First-principles data

In5Ga3Te8 (C2) was studied in PET-OMat-S (machine-learned potential), where its average volume per atom equals 32.3 Å³/atom.
The (100) facet of ordered Ga0.2Al0.8As (Imm2, #44) (8.0 Å thin film) was studied in PBE (remark: doubtful: it includes the strain energy of another functional's geometry), where its E_surf equals 0.68 J m-2.
Within WC, Au substituting for Ni in Co3NiSi4 (R3) (1 in 4) is found to have a DOS near EF (about ±0.4 eV) of 0.380 states/eV per atom.
Within PBE, the (110) surface of Pb3S2Se (I4/mmm) (12.2 Å film) (remark: doubtful) is found to have an E_surf of 0.09 J m-2.